Calculated properties

Mo–Ta pair (neutral atoms, isolated), lowest state found, referenced to the free atoms
functional: scalar-relativistic ωB97M-V
remark: not checked against measurements
interatomic potential at 0.35 Å: 10260.2 eV
interatomic potential at 0.4 Å: 7028.0 eV
interatomic potential at 0.45 Å: 4919.5 eV
interatomic potential at 0.5 Å: 3458.1 eV
interatomic potential at 0.6 Å: 1817.6 eV
interatomic potential at 0.7 Å: 1031.4 eV